LDA+SOC run on radium cadmium antimonide RaCd2Sb2 (No. 164) finished: density of electronic states g(E) within roughly 0.2 eV on either side of the Fermi level = 0.039 states/eV per atom
DFT-LDA run on ScNi2Si2 (I4/mmm) finished: density of electronic states g(E) within roughly 0.2 eV on either side of the Fermi level = 0.692 states/eV per atom
HSE06+D3(BJ) run on Hf3S2Se2Te2 (No. 156), -2.25% equibiaxial strain in (0001), other strain components zero finished: density of electronic states g(E) within roughly 0.2 eV on either side of the Fermi level = 0.172 states/eV per atom, strain energy per atom = 10.98 meV per atom, average of the two in-plane principal stresses (tension taken as positive) = -3.173 GPa
LDA (VWN) run on Hf-Zr-Co-Ni compound HfZrCoNi (No. 38) finished: density of electronic states g(E) within roughly 0.2 eV on either side of the Fermi level = 0.810 states/eV per atom, mean Fermi velocity ⟨vF⟩ = 3.004 10⁵ m/s
HSE06 hybrid DFT run on tungsten vanadium silicide W2VSi6 (No. 69) finished: density of electronic states g(E) within roughly 0.2 eV on either side of the Fermi level = 0.257 states/eV per atom
DFT-LDA run on D019 WCo3 (No. 194), -3% isotropic strain within the (0001) plane finished: density of electronic states g(E) within roughly 0.2 eV on either side of the Fermi level = 1.041 states/eV per atom, spin polarisation of the electronic states near the Fermi level = -0.08 %, maximum spin magnetic moment on a single atom = 0.019 Bohr magnetons
LAK run on WH (tungsten monohydride) (No. 194) finished: density of electronic states g(E) within roughly 0.2 eV on either side of the Fermi level = 0.315 states/eV per atom, mean Fermi velocity ⟨vF⟩ = 5.006 10⁵ m/s
r2SCAN meta-GGA run on InGa2AlN2As2 (Pm) finished: density of electronic states g(E) within roughly 0.2 eV on either side of the Fermi level = 0.122 states/eV per atom
r2SCAN meta-GGA run on Ba-Cu-Sn compound BaCuSn3 (No. 107) finished: density of electronic states g(E) within roughly 0.2 eV on either side of the Fermi level = 0.242 states/eV per atom, orientationally averaged unscreened plasma frequency = 4.672 eV, in-plane Drude plasma frequency = 5.521 eV, c-axis Drude plasma frequency = 2.127 eV, ρ0λ averaged over transport directions = 23.23 10⁻¹⁶ Ω m², in-plane ρ0 × λ (⊥ c) = 17.12 10⁻¹⁶ Ω m²
SOGGA11 run on molybdenum nickel silicide MoNi2Si2 (No. 127) finished: density of electronic states g(E) within roughly 0.2 eV on either side of the Fermi level = 0.208 states/eV per atom
LAK run on niobium copper carbide Nb2CuC (No. 166) finished: density of electronic states g(E) within roughly 0.2 eV on either side of the Fermi level = 0.578 states/eV per atom, mean Fermi velocity ⟨vF⟩ = 4.019 10⁵ m/s
DFT (PBEsol) run on Zr-Ti-Zn compound ZrTiZn4 (No. 216) finished: density of electronic states g(E) within roughly 0.2 eV on either side of the Fermi level = 0.720 states/eV per atom, spin polarisation of the electronic states near the Fermi level = -30.00 %, maximum spin magnetic moment on a single atom = 1.108 Bohr magnetons
SCAN run on Pt-Ir compound PtIr (No. 59) finished: density of electronic states g(E) within roughly 0.2 eV on either side of the Fermi level = 0.949 states/eV per atom, mean Fermi velocity ⟨vF⟩ = 4.599 10⁵ m/s
DFT-LDA run on Nb-Pd-Al compound NbPd2Al3 (No. 123) finished: density of electronic states g(E) within roughly 0.2 eV on either side of the Fermi level = 0.339 states/eV per atom
DFT (PBEsol) run on Cd2PtAg (Pmmm), on the lattice of Mg2PtAg finished: density of electronic states g(E) within roughly 0.2 eV on either side of the Fermi level = 0.308 states/eV per atom, mean Fermi velocity ⟨vF⟩ = 9.545 10⁵ m/s, orientationally averaged unscreened plasma frequency = 7.561 eV, ρ0λ averaged over transport directions = 9.892 10⁻¹⁶ Ω m²
r2SCAN+D3(BJ)-ATM run on Ti3O (Cmmm) finished: density of electronic states g(E) within roughly 0.2 eV on either side of the Fermi level = 0.482 states/eV per atom, mean Fermi velocity ⟨vF⟩ = 3.420 10⁵ m/s, orientationally averaged unscreened plasma frequency = 3.723 eV, ρ0λ averaged over transport directions = 14.24 10⁻¹⁶ Ω m²
DFT (PBEsol) run on La-Pd-In-Ga compound LaPdInGa2 (No. 119) finished: density of electronic states g(E) within roughly 0.2 eV on either side of the Fermi level = 0.433 states/eV per atom, G_Hill = 42.76 GPa, Hill-averaged Young's modulus = 111.1 GPa, C11 = 135.6 GPa, C12 = 60.01 GPa, C13 = 74.10 GPa
HSE06+D3(BJ) run on 1T-tantalum(IV) selenide (No. 164) finished: density of electronic states g(E) within roughly 0.2 eV on either side of the Fermi level = 0.374 states/eV per atom, mean Fermi velocity ⟨vF⟩ = 7.121 10⁵ m/s
HISS run on molybdenum ruthenium silicide MoRu3Si4 (No. 146) finished: density of electronic states g(E) within roughly 0.2 eV on either side of the Fermi level = 0.334 states/eV per atom
DFT (PBEsol) run on Y-Hf-Zn compound YHfZn4 (No. 123) finished: density of electronic states g(E) within roughly 0.2 eV on either side of the Fermi level = 0.576 states/eV per atom, G_Hill = 45.50 GPa, Hill-averaged Young's modulus = 116.8 GPa, C11 = 117.3 GPa, C12 = 72.42 GPa, C13 = 74.82 GPa
DFT (PBEsol) run on Hf-Nb-Pd compound HfNbPd (No. 129), lattice fixed to that of HfNbAg finished: density of electronic states g(E) within roughly 0.2 eV on either side of the Fermi level = 0.802 states/eV per atom, c-axis Drude plasma frequency = 3.973 eV, ρ0λ averaged over transport directions = 12.56 10⁻¹⁶ Ω m², in-plane ρ0 × λ (⊥ c) = 11.95 10⁻¹⁶ Ω m², ρλ along the c-axis = 13.98 10⁻¹⁶ Ω m²
r2SCAN+rVV10 run on Mg-Sn compound MgSn2 (No. 155), lattice fixed to that of MgIn2 (remark: doubtful) finished: density of electronic states g(E) within roughly 0.2 eV on either side of the Fermi level = 0.443 states/eV per atom
r2SCAN meta-GGA run on Ta-Mo compound TaMo4 (No. 87), +2.4% isotropic strain within the (001) plane finished: density of electronic states g(E) within roughly 0.2 eV on either side of the Fermi level = 0.474 states/eV per atom, strain energy per atom = 28.36 meV per atom, average of the two in-plane principal stresses (tension taken as positive) = 11.31 GPa
WC run on scandium nickel carbide ScNiC2 (No. 38) finished: density of electronic states g(E) within roughly 0.2 eV on either side of the Fermi level = 0.360 states/eV per atom, mean Fermi velocity ⟨vF⟩ = 3.039 10⁵ m/s